First-principles data

1. zinc-blende gallium(III) nitride (F4̄3m), substitutional cobalt on the gallium site, substituted fraction x = 1/16: PBEsol energy of substitution 3.19 eV
2. VIr₆Rh (P4/mmm), substitutional tungsten on the vanadium site, substituted fraction x = 1/4: r2SCAN energy of substitution 0.71 eV
3. jimboite (Mn₃B₂O₆), substitutional nitrogen on the oxygen site (site 2 of 2), substituted fraction x = 1/24: PBEsol (remark: not the ground state) energy of substitution 2.81 eV
4. V6FeIr (Pm-3), Co substituting for Fe, 1 in 4: r2SCAN energy of substitution -0.40 eV
5. ZnIn₂S₂Se₂ (P1), substitutional arsenic on the selenium site (site 2 of 2), substituted fraction x = 1/10: HSE06 energy of substitution 1.84 eV
6. fluorite-type PtAl2 (Fm-3m), Hg substituting for Al, 1 in 16: PET-OMAD-S (machine-learned potential) energy of substitution 1.56 eV
7. titanium disilicide (P3₂12), substitutional germanium on the titanium site, substituted fraction x = 1/9: PBEsol energy of substitution 3.85 eV
8. rhombohedral double perovskite Ba₂BiTaO₆, substitutional sodium on the tantalum site, substituted fraction x = 1/4: r2SCAN+rVV10 energy of substitution 8.91 eV
9. Ti₃WSi₈ (C222), substitutional aluminum on the silicon site (next to 9 Si, 4 Ti and 1 W), substituted fraction x = 1/16: SOGGA (remark: doubtful: it includes the strain energy of another functional's geometry) energy of substitution 0.45 eV
10. silver aluminium selenide (P4̄m2), substitutional cadmium on the silver site, substituted fraction x = 1/8: PBEsol+D3(BJ) (remark: doubtful: it includes the strain energy of another functional's geometry) energy of substitution 0.56 eV
11. Sn2Ge9Si (Cm), Sb substituting for Sn (next to 4 Ge), 1 in 4: PBEsol (remark: doubtful: it relaxed to a cell whose proportions differ from the given one's by over 8%) energy of substitution 0.49 eV
12. BaAg₂In₂ (Cmme), substitutional cesium on the barium site, substituted fraction x = 1/6: r2SCAN+SOC (remark: doubtful: it includes the strain energy of another functional's geometry) energy of substitution 1.81 eV
13. Cu₂Al₅ (R3̄m), substitutional indium on the aluminum site (next to 12 Al), substituted fraction x = 1/35: PBEsol energy of substitution 0.77 eV
14. Mg₃RuZn₈ (P3m1), substitutional cadmium on the magnesium site (next to 1 Mg, 3 Ru and 12 Zn), substituted fraction x = 1/9: r2SCAN+SOC energy of substitution 0.75 eV
15. ferroelectric orthorhombic zirconium dioxide, substitutional barium on the zirconium site, substituted fraction x = 1/16: LDA (remark: doubtful: it includes the strain energy of another functional's geometry) energy of substitution 7.51 eV
16. BaCaMgAu₂ (I4̄m2), substitutional cadmium on the magnesium site, substituted fraction x = 1/5: PET-OMAD-S (machine-learned potential) energy of substitution -0.11 eV